DFT results

formula; space group; system; functional; remark; result
La2GeBr2; R-3m; on the lattice of La2SnBr2; rVV10; -; direction-averaged hole mass mh (harmonic mean) 0.799 m₀
CsRbNa2Cd2O4; C2; +2.4% biaxial strain in the (001) plane; DFT-r2SCAN; -; "direction-averaged hole mass mh (harmonic mean) 1.447 m₀; strain energy 5.077 meV per atom; average in-plane stress (tensile positive) 1.788 GPa"
LiNbIrIn; F-43m; -; DFT-PBEsol; -; "direction-averaged hole mass mh (harmonic mean) 0.253 m₀; G_VRH 76.47 GPa; Young's modulus (Voigt–Reuss–Hill average) 199.6 GPa; C11 234.9 GPa; C12 138.2 GPa"
Rb₂PdH₆; Fm-3m; +1% biaxial strain in the (001) plane; MGGAC; doubtful; direction-averaged hole mass mh (harmonic mean) 4.569 m₀